First-principles data

When Ca3CrN3 (P63/m) is calculated with r2SCAN, the calculated electronic band gap is 0.00 eV.

We ran HSE06 on Cd4B6O13 (I-43m) and found that its calculated minimum direct band gap is 4.31 eV.

When Y4PoTe5 (Fdd2) is calculated with r2SCAN+rVV10, the E_f is -1.63 eV/atom.

We ran r2SCAN on Be2Zr (I4_1/amd) and found that its volume is 13.7 Å^3/atom.

Experiment gives HfBe2 (P6/mmm) a density of 8.322 g/cm³ (X-ray density). When HfBe2 (P6/mmm) is calculated with r2SCAN, the crystallographic density Dx is 8.34 g/cm^3, the formation energy with respect to competing phases is 2 meV/atom, the cohesive energy is 4.88 eV/atom and the DOS at the Fermi level is 0.49 per eV per atom.

We ran r2SCAN on MoAl3 (Immm) and found that its largest local moment is 0.52 Bohr magnetons, its magnetisation μ0M is 0.00 T, its absolute spin polarisation at the Fermi level is 0.00 % and its E(lowest non-FM order) − E(FM) is -13 meV per magnetic atom.

When NaLu2AgO4 (P-3m1) is calculated with r2SCAN+rVV10, the volume is 14.2 Å^3/atom.

We ran HSEsol on InBi6Ag5Cs12Br36 (C2/m) and found that its magnetic moment is 0.00 μ_B/atom.

When GaAlS3 (P321) is calculated with r2SCAN+rVV10, the E_f is -1.01 eV/atom.

When Sn3CdO7 (P-1) is calculated with r2SCAN, the crystallographic density Dx is 7.26 g/cm^3 and the cohesive energy is 4.47 eV/atom.

In the lab, Zn3N2 (cubic D5_3 type, Ia-3) shows a formation enthalpy of -22.2 kJ/mol (298 K). When zinc nitride (P6_3mc) is calculated with r2SCAN, the E_f is 0.03 eV/atom.

We ran r2SCAN on Zr2Sm2O5SeS (I4mm) and found that its crystallographic density Dx is 5.81 g/cm^3 and its formation energy with respect to competing phases is 12 meV/atom.